First-principles data

Calculations on V2Si2O7 (space group Fd-3m, #227) with DFT-r2SCAN yield a B0 of 283 GPa.

With DFT-r2SCAN, we obtain for TaPt2 (space group Cmcm, #63) a theoretical bandgap of 0.00 eV.

With r2SCAN with the gap of HSE06, with independent particles, we obtain for gamma-Li2BeSiO4 a highest principal refractive index n_max (1310 nm) of 1.61.

Calculations on ilmenite-type CdGeO3 with DFT-r2SCAN yield a rigidity modulus of 61 GPa and a Young's modulus E of 163 GPa.